Computed values

Q: What does DFT-PBEsol give for Ag3BO3 (R32) (+2.4% uniaxial strain along [0001])?
A: The E<sub>strain</sub> is 0.715 meV per atom and the σ<sub>uniaxial</sub> (tensile > 0) is 0.914 GPa.

Q: What does PET-MAD-S 1.6 (machine-learned potential) give for InZr<sub>2</sub>C MAX phase (P6<sub>3</sub>/mmc) (+2% biaxial strain in the (0001) plane)?
A: The V/N is 19.0 Å³/atom.